DFT results

We ran DFT-r2SCAN on monoclinic La4YTi4N10 (space group Cm, No. 8) and found that its volumetric mass density is 5.94 g/cm3, its decomposition energy ΔE_d (compound minus competing phases) is 53 meV atom⁻¹, its crystal binding energy relative to isolated atoms is 6.24 eV per atom and its DOS at the Fermi level is 0.17 per eV per atom.

We ran DFT-r2SCAN on rhombohedral boron trisulfide (space group R3, No. 146) and found that its volumetric mass density is 0.74 g/cm3, its decomposition energy ΔE_d (compound minus competing phases) is 29 meV atom⁻¹ and its crystal binding energy relative to isolated atoms is 4.72 eV per atom. In experiments on B2S3 (amorphous, vitreous), the density is 1.55 g/cm³. In experiments on B2S3 (phase not stated), the cohesive energy is 4.4 eV per atom (heats of formation).

We ran DFT-r2SCAN on CuAl2VN4 (space group I-42m) and found that its volumetric mass density is 4.37 g/cm3 and its crystal binding energy relative to isolated atoms is 5.38 eV per atom.

When tetragonal strontium fluorotitanate (space group I4/m, No. 87) is calculated with DFT-r2SCAN, the volumetric mass density is 2.68 g/cm3, the decomposition energy ΔE_d (compound minus competing phases) is 14 meV atom⁻¹ and the crystal binding energy relative to isolated atoms is 5.38 eV per atom.

When orthorhombic TaCO4 (space group Cmmm, No. 65) is calculated with r²SCAN+rVV10, the volumetric mass density is 4.59 g/cm3, the decomposition energy ΔE_d (compound minus competing phases) is 171 meV atom⁻¹ and the crystal binding energy relative to isolated atoms is 6.75 eV per atom.

When monoclinic ordered Sn0.75Ge0.25Te (space group Pm, No. 6) is calculated with r²SCAN+rVV10, the volumetric mass density is 6.34 g/cm3, the decomposition energy ΔE_d (compound minus competing phases) is 18 meV atom⁻¹ and the crystal binding energy relative to isolated atoms is 3.27 eV per atom.

When orthorhombic CrZn3P4 (space group Pca2_1, No. 29) is calculated with r²SCAN+rVV10, the volumetric mass density is 4.67 g/cm3, the decomposition energy ΔE_d (compound minus competing phases) is 135 meV atom⁻¹, the crystal binding energy relative to isolated atoms is 3.09 eV per atom and the DOS at the Fermi level is 0.03 per eV per atom.

When Cu2CrO5 (space group C2/c) is calculated with r²SCAN+U, the volumetric mass density is 4.68 g/cm3 and the decomposition energy ΔE_d (compound minus competing phases) is 46 meV atom⁻¹.

When TlAgS2 (space group P2/c) is calculated with DFT-r2SCAN, the volumetric mass density is 6.08 g/cm3, the decomposition energy ΔE_d (compound minus competing phases) is 64 meV atom⁻¹ and the crystal binding energy relative to isolated atoms is 2.88 eV per atom.

We ran DFT-r2SCAN on orthorhombic YScO2(O2) (space group Imma, No. 74) and found that its volumetric mass density is 4.63 g/cm3, its decomposition energy ΔE_d (compound minus competing phases) is 134 meV atom⁻¹ and its crystal binding energy relative to isolated atoms is 6.35 eV per atom.

When trigonal MnCoNi2Ge2 (space group P-3m1, No. 164) is calculated with DFT-r2SCAN, the volumetric mass density is 8.55 g/cm3, the decomposition energy ΔE_d (compound minus competing phases) is 46 meV atom⁻¹, the crystal binding energy relative to isolated atoms is 4.42 eV per atom and the DOS at the Fermi level is 0.33 per eV per atom.

When cubic TiMn2Rh (space group F-43m, No. 216) is calculated with DFT-r2SCAN, the volumetric mass density is 7.42 g/cm3, the decomposition energy ΔE_d (compound minus competing phases) is 62 meV atom⁻¹, the crystal binding energy relative to isolated atoms is 4.54 eV per atom and the DOS at the Fermi level is 0.40 per eV per atom.

When orthorhombic BaAuGaSe3 (space group Fdd2, No. 43) is calculated with DFT-r2SCAN, the volumetric mass density is 6.19 g/cm3, the decomposition energy ΔE_d (compound minus competing phases) is 4 meV atom⁻¹ and the crystal binding energy relative to isolated atoms is 3.82 eV per atom.

When CaSnO2(C2O4) (space group Cmmm) is calculated with DFT-r2SCAN, the volumetric mass density is 3.66 g/cm3, the decomposition energy ΔE_d (compound minus competing phases) is 205 meV atom⁻¹ and the crystal binding energy relative to isolated atoms is 5.54 eV per atom.

When orthorhombic InHfSbS5 (space group Pnma, No. 62) is calculated with r²SCAN+rVV10, the volumetric mass density is 5.02 g/cm3, the decomposition energy ΔE_d (compound minus competing phases) is 66 meV atom⁻¹ and the crystal binding energy relative to isolated atoms is 4.40 eV per atom.

We ran DFT-r2SCAN on cubic CaMgCu4 (space group F-43m, No. 216) and found that its volumetric mass density is 5.70 g/cm3, its decomposition energy ΔE_d (compound minus competing phases) is 0 meV atom⁻¹, its crystal binding energy relative to isolated atoms is 3.35 eV per atom and its DOS at the Fermi level is 0.55 per eV per atom.

When triclinic Gd4MgMnCr2O12 (space group P-1, No. 2) is calculated with DFT-PBEsol, the volumetric mass density is 7.67 g/cm3, the decomposition energy ΔE_d (compound minus competing phases) is 19 meV atom⁻¹ and the DOS at the Fermi level is 0.08 per eV per atom.

When monoclinic ordered MnSn0.5Ge0.5 (space group P2_1/m, No. 11) is calculated with DFT-r2SCAN, the volumetric mass density is 6.95 g/cm3, the decomposition energy ΔE_d (compound minus competing phases) is 59 meV atom⁻¹, the crystal binding energy relative to isolated atoms is 3.48 eV per atom and the DOS at the Fermi level is 0.43 per eV per atom.

We ran DFT-r2SCAN on orthorhombic Zn4HfN4 (space group Pbam, No. 55) (NM calculation) and found that its volumetric mass density is 7.75 g/cm3 and its crystal binding energy relative to isolated atoms is 3.95 eV per atom.

We ran r²SCAN+rVV10 on tetragonal FeCuAsI (space group P4/nmm, No. 129) and found that its volumetric mass density is 5.82 g/cm3, its decomposition energy ΔE_d (compound minus competing phases) is 179 meV atom⁻¹, its crystal binding energy relative to isolated atoms is 3.41 eV per atom and its DOS at the Fermi level is 0.34 per eV per atom.

When triclinic osmium(V) chloride (space group P-1, No. 2) is calculated with r²SCAN+rVV10, the volumetric mass density is 4.19 g/cm3, the decomposition energy ΔE_d (compound minus competing phases) is -55 meV atom⁻¹ and the crystal binding energy relative to isolated atoms is 3.17 eV per atom.

When tetragonal AcPtPO (space group I4/mmm, No. 139) (NM calculation) is calculated with r²SCAN+rVV10, the volumetric mass density is 10.49 g/cm3, the crystal binding energy relative to isolated atoms is 6.20 eV per atom and the DOS at the Fermi level is 0.422 per eV per atom.

We ran DFT-r2SCAN on WMo2N (space group C2/m) and found that its volumetric mass density is 12.47 g/cm3, its decomposition energy ΔE_d (compound minus competing phases) is 52 meV atom⁻¹, its crystal binding energy relative to isolated atoms is 6.23 eV per atom and its DOS at the Fermi level is 0.52 per eV per atom.

When triclinic Mn2InTiTe5 (space group P1, No. 1) is calculated with r²SCAN+rVV10, the volumetric mass density is 5.46 g/cm3, the decomposition energy ΔE_d (compound minus competing phases) is 30 meV atom⁻¹, the crystal binding energy relative to isolated atoms is 3.60 eV per atom and the DOS at the Fermi level is 0.17 per eV per atom.